Calculated properties

r²SCAN predicts that MgNi12B5 (magnesium nickel boride) (Immm) has a hyperbolic spectral bandwidth Δ(ħω) of 0.00 eV and an avg. Im ε_inter for λ from 800 to 2500 nm of 57.

r²SCAN predicts that intermetallic Mg8AgAl2 (Immm) has a hyperbolic spectral bandwidth Δ(ħω) of 0.00 eV and an avg. Im ε_inter for λ from 800 to 2500 nm of 54.

r²SCAN gives SrNi2P2 (strontium nickel phosphide) (I4/mmm) a hyperbolic spectral bandwidth Δ(ħω) of 0.00 eV and an avg. Im ε_inter for λ from 800 to 2500 nm of 22.

r²SCAN predicts that intermetallic Ir2Cu2Zn3 (P-1) has a hyperbolic spectral bandwidth Δ(ħω) of 0.00 eV and an avg. Im ε_inter for λ from 800 to 2500 nm of 43.

r²SCAN gives AcMg6In2 (P4/mmm) a hyperbolic spectral bandwidth Δ(ħω) of 0.00 eV and an avg. Im ε_inter for λ from 800 to 2500 nm of 50.

r²SCAN gives anti-ThCr2Si2-type BiLa2O2 a hyperbolic spectral bandwidth Δ(ħω) of 1.66 eV and an avg. Im ε_inter for λ from 800 to 2500 nm of 0.27.

r²SCAN predicts that Gd2Ni2Cu (Immm) has a hyperbolic spectral bandwidth Δ(ħω) of 0.00 eV and an avg. Im ε_inter for λ from 800 to 2500 nm of 33.

r²SCAN gives intermetallic CaNi2In (Pmma) a hyperbolic spectral bandwidth Δ(ħω) of 0.00 eV and an avg. Im ε_inter for λ from 800 to 2500 nm of 36.

r²SCAN gives Mg2IrGa (P63/mmc) a hyperbolic spectral bandwidth Δ(ħω) of 0.00 eV and an avg. Im ε_inter for λ from 800 to 2500 nm of 23.

r²SCAN predicts that Ag3Ga3Al2 (C2/m) has a hyperbolic spectral bandwidth Δ(ħω) of 0.00 eV and an avg. Im ε_inter for λ from 800 to 2500 nm of 48.

r²SCAN predicts that Ta8Mn (I4/mmm) has a hyperbolic spectral bandwidth Δ(ħω) of 0.00 eV and an avg. Im ε_inter for λ from 800 to 2500 nm of 38.

r²SCAN predicts that PdPtP (palladium platinum phosphide) (Pnma) has a hyperbolic spectral bandwidth Δ(ħω) of 0.00 eV and an avg. Im ε_inter for λ from 800 to 2500 nm of 43.

r²SCAN predicts that intermetallic ErPdGa2 (Cmcm) has a hyperbolic spectral bandwidth Δ(ħω) of 0.00 eV and an avg. Im ε_inter for λ from 800 to 2500 nm of 28.

r²SCAN gives Rh2LaGeN (Cmcm) a hyperbolic spectral bandwidth Δ(ħω) of 0.00 eV and an avg. Im ε_inter for λ from 800 to 2500 nm of 38.

r²SCAN predicts that AuAs2Te (P2/m) has a hyperbolic spectral bandwidth Δ(ħω) of 0.00 eV and an avg. Im ε_inter for λ from 800 to 2500 nm of 46.

r²SCAN predicts that SrZn2 (Imma) has a hyperbolic spectral bandwidth Δ(ħω) of 0.00 eV and an avg. Im ε_inter for λ from 800 to 2500 nm of 38.

r²SCAN gives MgNbB4 (P6/mmm) a hyperbolic spectral bandwidth Δ(ħω) of 0.00 eV and an avg. Im ε_inter for λ from 800 to 2500 nm of 9.6.

r²SCAN gives Ag5F6 (C2/m) a hyperbolic spectral bandwidth Δ(ħω) of 1.26 eV and an avg. Im ε_inter for λ from 800 to 2500 nm of 1.9.

r²SCAN predicts that intermetallic La4Ag3 (I4/mmm) has a hyperbolic spectral bandwidth Δ(ħω) of 0.00 eV and an avg. Im ε_inter for λ from 800 to 2500 nm of 35.

r²SCAN gives intermetallic Sc2Cu3 (Fdd2) a hyperbolic spectral bandwidth Δ(ħω) of 0.00 eV and an avg. Im ε_inter for λ from 800 to 2500 nm of 55.

r²SCAN gives Au4SnSb (gold tin antimonide) (P1) a hyperbolic spectral bandwidth Δ(ħω) of 0.00 eV and an avg. Im ε_inter for λ from 800 to 2500 nm of 50.

r²SCAN gives Sc3Mg2Ru (P4/mmm) a hyperbolic spectral bandwidth Δ(ħω) of 0.00 eV and an avg. Im ε_inter for λ from 800 to 2500 nm of 36.

r²SCAN predicts that MgRuGe (magnesium ruthenium germanide) (I4mm) has a hyperbolic spectral bandwidth Δ(ħω) of 0.00 eV and an avg. Im ε_inter for λ from 800 to 2500 nm of 7.1.

r²SCAN predicts that intermetallic SrPdCuGa (R3m) has a hyperbolic spectral bandwidth Δ(ħω) of 0.28 eV and an avg. Im ε_inter for λ from 800 to 2500 nm of 11.